Compound  Symmetry  System  Method  Result
O7Sr9  P-3m1  spin-orbit: if heavy  r2SCAN  intrinsic (phonon-limited) resistivity along the easy transport direction at room temperature 42.91 uOhm cm; ρ_max/ρ_min over crystal directions 342.30; phonon-limited resistivity at 77 K from the Ziman formula (r2SCAN, including any spin-orbit correction) 9.61 uOhm cm; r2SCAN phonon-limited temperature coefficient of resistivity α at room temperature with any correction for spin-orbit coupling 0.375 % per K; Drude relaxation time at room temperature (r2SCAN, with any spin-orbit correction) 31.0 fs; plasma frequency (r2SCAN, with any SOC correction) 1.57 eV
ZrBeC  P63/mmc  -  PBEsol  intrinsic (phonon-limited) resistivity along the easy transport direction at room temperature 6.27 uOhm cm; ρ_max/ρ_min over crystal directions 1.30; ρ_ph(77 K) from Ziman's resistivity formula 0.41 uOhm cm; temperature coefficient of the phonon-limited resistivity at room temperature 0.477 % per K; Drude transport lifetime τ_tr at room temperature 38.8 fs; unscreened plasma energy ħω_p calculated with the PBEsol functional 4.31 eV
CGaTi2 MAX phase  -  spin-orbit: if heavy  r2SCAN  intrinsic (phonon-limited) resistivity along the easy transport direction at room temperature 10.79 uOhm cm; ρ_max/ρ_min over crystal directions 4.91; phonon-limited resistivity at 77 K from the Ziman formula (r2SCAN, including any spin-orbit correction) 1.55 uOhm cm; r2SCAN phonon-limited temperature coefficient of resistivity α at room temperature with any correction for spin-orbit coupling 0.419 % per K; Drude relaxation time at room temperature (r2SCAN, with any spin-orbit correction) 22.3 fs; plasma frequency (r2SCAN, with any SOC correction) 3.87 eV
BOs2  P6_3/mmc  -  r2SCAN  intrinsic (phonon-limited) resistivity along the easy transport direction at room temperature 7.72 uOhm cm; ρ_max/ρ_min over crystal directions 1.20; phonon-limited resistivity at 77 K from the Ziman formula (r2SCAN) 1.02 uOhm cm; r2SCAN phonon-limited TCR at room temperature 0.403 % per K; Drude momentum relaxation time at room temperature calculated with r²SCAN 16.2 fs; ħω_p (r²SCAN) 5.89 eV
Ti3Se4  P63/m  -  PBEsol  intrinsic (phonon-limited) resistivity along the easy transport direction at room temperature 50.45 uOhm cm; ρ_max/ρ_min over crystal directions 1.74; ρ_ph(77 K) from Ziman's resistivity formula 6.87 uOhm cm; temperature coefficient of the phonon-limited resistivity at room temperature 0.385 % per K; Drude transport lifetime τ_tr at room temperature 29.6 fs; unscreened plasma energy ħω_p calculated with the PBEsol functional 1.68 eV
As3BeGa4Na2Ni  R3m  -  PBEsol  intrinsic (phonon-limited) resistivity along the easy transport direction at room temperature 17.79 uOhm cm; ρ_max/ρ_min over crystal directions 469.94; ρ_ph(77 K) from Ziman's resistivity formula 4.25 uOhm cm; temperature coefficient of the phonon-limited resistivity at room temperature 0.362 % per K; Drude transport lifetime τ_tr at room temperature 20.7 fs; unscreened plasma energy ħω_p calculated with the PBEsol functional 2.98 eV
D03-ordered CoFe3  -  -  PBEsol  intrinsic (phonon-limited) resistivity along the easy transport direction at room temperature 5.67 uOhm cm; average phonon-limited current spin polarization 75 %; magnitude of the average transport spin polarization (electron–phonon scattering only) 75 %; largest phonon-limited transport spin polarisation along any direction 75 %
CuMg4Y  Cmmm  -  r2SCAN  intrinsic (phonon-limited) resistivity along the easy transport direction at room temperature 15.68 uOhm cm
GeSiTi  C2/c  -  r2SCAN  intrinsic (phonon-limited) resistivity along the easy transport direction at room temperature 12.13 uOhm cm
Ba5Nb2O9  I4/mmm  spin-orbit: if heavy  r2SCAN  intrinsic (phonon-limited) resistivity along the easy transport direction at room temperature 19.14 uOhm cm; ρ_max/ρ_min over crystal directions 385.03; phonon-limited resistivity at 77 K from the Ziman formula (r2SCAN, including any spin-orbit correction) 2.43 uOhm cm; r2SCAN phonon-limited temperature coefficient of resistivity α at room temperature with any correction for spin-orbit coupling 0.453 % per K; Drude relaxation time at room temperature (r2SCAN, with any spin-orbit correction) 22.1 fs; plasma frequency (r2SCAN, with any SOC correction) 2.78 eV
B2 FeCo  Pm-3m  -  PBEsol  intrinsic (phonon-limited) resistivity along the easy transport direction at room temperature 2.44 uOhm cm; average phonon-limited current spin polarization 94 %; magnitude of the average transport spin polarization (electron–phonon scattering only) 94 %; largest phonon-limited transport spin polarisation along any direction 94 %
BNb2Sn  P6_3/mmc  -  PBEsol  intrinsic (phonon-limited) resistivity along the easy transport direction at room temperature 16.76 uOhm cm; ρ_max/ρ_min over crystal directions 1.45; ρ_ph(77 K) from Ziman's resistivity formula 2.42 uOhm cm; temperature coefficient of the phonon-limited resistivity at room temperature 0.394 % per K; Drude transport lifetime τ_tr at room temperature 12.1 fs; unscreened plasma energy ħω_p calculated with the PBEsol functional 4.65 eV
In2Zr  I4_1/amd  -  r2SCAN  intrinsic (phonon-limited) resistivity along the easy transport direction at room temperature 21.88 uOhm cm; ρ_max/ρ_min over crystal directions 1.32; phonon-limited resistivity at 77 K from the Ziman formula (r2SCAN) 4.17 uOhm cm; r2SCAN phonon-limited TCR at room temperature 0.354 % per K; Drude momentum relaxation time at room temperature calculated with r²SCAN 16.6 fs; ħω_p (r²SCAN) 3.52 eV
scandium monoselenide  P6_3/mmc  spin-orbit: if heavy  r2SCAN  intrinsic (phonon-limited) resistivity along the easy transport direction at room temperature 23.27 uOhm cm; ρ_max/ρ_min over crystal directions 1.94; phonon-limited resistivity at 77 K from the Ziman formula (r2SCAN, including any spin-orbit correction) 4.77 uOhm cm; r2SCAN phonon-limited temperature coefficient of resistivity α at room temperature with any correction for spin-orbit coupling 0.369 % per K; Drude relaxation time at room temperature (r2SCAN, with any spin-orbit correction) 11.1 fs; plasma frequency (r2SCAN, with any SOC correction) 3.59 eV
AlNTi2 MAX phase  -  -  PBEsol  intrinsic (phonon-limited) resistivity along the easy transport direction at room temperature 16.29 uOhm cm; ρ_max/ρ_min over crystal directions 1.36; ρ_ph(77 K) from Ziman's resistivity formula 0.98 uOhm cm; temperature coefficient of the phonon-limited resistivity at room temperature 0.456 % per K; Drude transport lifetime τ_tr at room temperature 19.3 fs; unscreened plasma energy ħω_p calculated with the PBEsol functional 3.77 eV
Fe2NiBe2Ga  P4/mmm  -  PBEsol  intrinsic (phonon-limited) resistivity along the easy transport direction at room temperature 28.89 uOhm cm; magnitude of the average transport spin polarization (electron–phonon scattering only) 0.00 %; largest phonon-limited transport spin polarisation along any direction 0.00 %